Crystal & Symmetry & Method & Density of states within about 0.2 eV of the Fermi energy [states/eV per atom] & Drude ħω_p (rms average over x, y and z) [eV] & in-plane Drude plasma frequency [eV] & Intraband plasma energy for polarisation parallel to the c axis [eV] & Orientationally averaged ρλ figure of merit [10⁻¹⁶ Ω m²] & in-plane ρλ product [10⁻¹⁶ Ω m²] \\
\hline
Rh2InSn & P4/mmm, No. 123 & r²SCAN & 0.495 & 5.920 & 4.884 & 7.577 & 10.98 & 15.20 \\